Computed values

We ran r²SCAN with HSE06 band edges + a polaron self-interaction correction on K substituting for Hf (K_Hf) in HfZrO4 in P-1, #2 (an ordered alloy) (remark: a charge may not be stable) and found that its zero-phonon line (ZPL) for electron capture at q = -2 is 3.63 eV, its lattice reorganization energy λ (e⁻ capture, initial q = -2) is 1.38 eV, its mean energy of the phonons coupled to electron capture by a center of charge -2 is 63 meV, its lower bound on the electron–phonon coupling strength (Huang–Rhys S) for electron capture at defect charge -2 is 22.1, its classical electron capture barrier ΔEb (initial charge -2) is 0.91 eV and its PL band width W(300 K) for electron capture by the -2 state is 0.76 eV. When Mg4 adsorbed on single-layer 1T-PtSe2 (unreacted with the surface) is calculated with GGA-PBEsol (remark: the same calculation in r2SCAN+rVV10 missed its lab check; rests on an intact structure that is metastable against reacting with the surface; the flat form isn't level), the heaped or upright minus flat-lying energy difference is 0.01 eV. We ran HSE06 ΔSCF on r²SCAN geometries on a Zn atom (neighbours O at 1.88, 1.95, 2.01 and 2.01 Å; nearest metal Zn at 2.89 Å; 2.44 Å from the defect) at interstitial H (charge +1; as a hydroxyl; nearest metals Zn at 2.4 Å, Zn at 2.4 Å, Zn at 2.4 Å, Ga at 2.6 Å and Zn at 2.8 Å) in amorphous Ga-Zn oxide (Ga:Zn = 1:2) (remark: not checked against measurements; a learned potential made the glass; includes a lasting rearrangement of the glass; without the cell's charged background, about 0.2 eV higher per unit of positive charge) and found that its Zn 2p XPS binding energy shift vs. the mean over Zn atoms in the defect-free film is -0.41 eV. When the band of the antisymmetric C-H stretch of CH2 bonded to C and Rh (one mode per cell) at the reacting site after the step ZnEt2 → ZnEt* + Et* on clean Rh(111) surface (1.0 nm² cell) is calculated with GGA-PBEsol (remark: not checked against measurements; the product may have lower forms), the IR intensity per cell from the dynamic dipole normal to the surface is 0.0 km/mol. We ran HSE06 on r²SCAN geometries on an O atom (bonded to 1 In and 2 Ga; 3.88 Å from the defect) (the higher in coupling of 2 such) at an O vacancy holding two H (charge +2; as one H on metal and a hydroxyl; the missing O was bonded to 2 Ga; nearest metals Ga at 1.8 Å, Ga at 2.0 Å, Ga at 2.7 Å, In at 3.3 Å and In at 3.5 Å) in amorphous indium gallium oxide with an atomic In:Ga ratio of 1:2 (remark: such values missed their lab check; a learned potential made the glass) and found that its nuclear quadrupole coupling constant C_Q of ¹⁷O is 5.61 MHz. When the band of the rock of CH3 bonded to Ru and Si (mixed with the rock of CH3 bonded to Si; the highest in wavenumber of 3 such; one mode per cell) at the reacting site after the step SiHMe3 → SiMe3* + H* on bare Ru(0001) (1.0 nm² cell) is calculated with rev-vdW-DF2 (remark: not checked against measurements; the product may have lower forms), the IR intensity per cell from the dynamic dipole normal to the surface is 23 km/mol. When a Zn atom (bonded to 4 O; to 5 O without the defect; 2.35 Å from the defect) at an O vacancy holding one H (charge -1; as H on metal; the missing O was bonded to 3 In and 1 Zn; nearest metals In at 2.0 Å, In at 2.1 Å, Zn at 2.4 Å, Zn at 3.2 Å and Zn at 3.2 Å) in amorphous In-Ga-Zn oxide (In:Ga:Zn = 2:1:3) is calculated with r²SCAN (remark: such values missed their lab check; a learned potential made the glass; it may ionize in a larger cell; metals trap two of the electrons, and in HSE06 such forms are almost never as stable as charge +1; includes a lasting rearrangement of the glass), the ⁶⁷Zn quadrupolar coupling constant C_Q is 18.3 MHz and the quadrupolar asymmetry is 0.89. When atomic H on Cp-precovered Ir(111) (1.9 Cp/nm²) (1.61 nm² cell) is calculated with rev-vdW-DF2 (remark: this method missed its lab check on clean surfaces; the layer has a lower arrangement that the search missed), the energy of formation from H2(g) is -0.52 eV. When an unsupported (-111) nanosheet comprising 6 cationic layers of m-ZrO2 (P21/c) (with 2 H2O taken up on each face, doped with 2 N for O and 1 O vacancy per 44 Å² cell, dopants in the middle layers) is calculated with r²SCAN on r²SCAN+rVV10 geometries (remark: not checked against measurements), the N solution energy E_sol (NH3 as source, H2O as by-product) is 3.177 eV per N. We ran PBEsol on HSE06 geometries on a complex of Ti substituting for Al and O substituting for N (Ti_Al–O_N) in wurtzite AlN (charge -1, spin 3/2, about C1 symmetry, nucleus: Ti with 3 N at 2.06 to 2.21 Å and 1 O at 2.16 Å, part of the defect and with the most spin) and found that its site spin magnetisation (Voronoi-cell integration) is 1.760 electrons. We ran r²SCAN+rVV10 on the band of the skeletal bend at N bonded to two C and Hf (mixed with the Hf-N stretch of N bonded to two C and Hf; rock of CH3 bonded to N; the higher in wavenumber of 2 such; one mode per cell) at the reacting site after the step SiMe2(NMe2)2 → SiMe2(NMe2)* + NMe2* on bare monoclinic HfO2(-111) (1.3 nm² cell) (remark: such values missed their lab check in r2SCAN+rVV10; the product may have lower forms) and found that its harm. freq. is 533 1/cm and its harmonic frequency with H replaced by D is 460 1/cm. We ran GGA-PBEsol on the tetragonal (P42/nmc) phase of Hf0.25Zr0.75O2 doped with Ga on 12.5% of cation sites, with 3.12% of the O sites vacant for charge compensation (stress-free, one quasi-random Zr21Hf7Ga4O62 cell) (remark: the same calculation in r2SCAN+rVV10 missed its lab check; the tetragonal cell is distorted, and is tetragonal only on average) and found that its direction-averaged clamped-strain static permittivity is 27.9, its lowest principal low-frequency permittivity at constant strain, electronic plus ionic is 25.0, its intermediate principal value of the clamped static dielectric tensor is 28.3 and its largest principal static dielectric constant at fixed strain is 30.4.